Calculated properties

[r2SCAN+rVV10] hydroxylated (101) face of α-cristobalite SiO₂ with 4.9 OH nm⁻² present as single silanols, band of the O-H stretch of weakly hydrogen-bonded OH bonded to Si (one mode per cell) at the reacting site before the step O-HfBr3* + H2S → O-HfBr2(SH)* + HBr (earlier: HfBr4 binds at O-H and loses Br as HBr), 1.6 nm² cell (remark: such values missed their lab check in r2SCAN+rVV10): wave number (harmonic) = 3627 cm^-1, harmonic wavenumber ν̃ of the deuterated analogue (D instead of H) = 2642 cm^-1